DFT results

compound  symmetry  case  method  theoretical band gap [eV]  measured
LiHSe  Cc  -0.8% uniaxial strain along [001]  LAK  3.38  -
AlInBP3  Cm  -  HSE06 hybrid DFT  1.30  -
B1 zirconium monocarbide  -  +1.5% equibiaxial strain in (110)  DFT-LDA  0.00  -
B33 TiNi  Cmcm  -1% equibiaxial strain in (001)  DFT (PBEsol)  0.00  unstrained TiNi (austenite, Pm-3m): band gap 0 eV (metallic, no gap)
LaYO2  R-3m  at 4.5 GPa  AM05  0.00  -
Cu3Cr  Pm-3m  -  optB86b-vdW  0.00  -
FeLiF6  R-3  [0001]–[11-20] shear strain: +1.8%  PBEsol0  4.87  -
AlBN2  R3m  under 15 GPa pressure  HSE06 hybrid DFT  4.17  -